DFT results

Calculations on a free-standing HfO₂ slab (parent phase: tetragonal P42/nmc, orientation: (101), cation layers: 6) (indexed on a 3.6 × 3.6 × 5.2 Å cell, 1×2 cell, bare, doped with 1 Si for Hf per 89 Å² cell, dopants in the second cation layer) with PBEsol on r2SCAN+rVV10 geometries (remark: the same calculation in r2SCAN+rVV10 missed its lab check) yield a seg. energy vs. mid-slab position (negative = favourable) of -0.227 eV per Si.